HSE06 gives K2H(NH2) (space group Pnna) an atomic volume of 17 Å3/atom.

r2SCAN gives TiFeCo2 (space group P4/mmm) an atomic volume of 12 Å3/atom.

r2SCAN+rVV10 predicts that Cs3TaO3(O2) (space group Pnma) has an atomic volume of 23 Å3/atom.

r2SCAN gives NbSiP (space group Pnma) an atomic volume of 15 Å3/atom.